Calculated properties

Within linear response in r2SCAN, MgTi₂N₃ in P-3m1 is found to have an electron-phonon coupling λ of 0.80.
Ca₃PdSi₃ in C2/m (spin-orbit: if heavy) was studied in linear response in r2SCAN, where its electron-phonon coupling λ equals 0.34.
Within linear response in r2SCAN, Rh₃Zn₄ in R-3 is found to have an electron-phonon coupling λ of 0.172.
TiVSnC in P6₃mc was studied in linear response in PBEsol, where its electron-phonon coupling λ equals 0.42.
Within linear response in r2SCAN, V3B4 in Immm is found to have an electron-phonon coupling λ of 0.28.
Tm₂Ni₂Sn in P4/mbm was studied in linear response in r2SCAN, where its electron-phonon coupling λ equals 0.40.
MAX-phase Hf₂AlC was studied in linear response in r2SCAN, where its electron-phonon coupling λ equals 0.24.
Ho₃Rh₃Ga₈ in Immm was studied in linear response in r2SCAN, where its electron-phonon coupling λ equals 0.60.
Within linear response in r2SCAN, Cr3Si-type Mo₃Si is found to have an electron-phonon coupling λ of 0.43.
DyMoC₂ in Pnma was studied in linear response in r2SCAN, where its electron-phonon coupling λ equals 0.52.
Within linear response in r2SCAN, Ti₂BC in Cmcm is found to have an electron-phonon coupling λ of 0.34.
In4As3S in I-42m was studied in linear response in r2SCAN, where its electron-phonon coupling λ equals 0.43.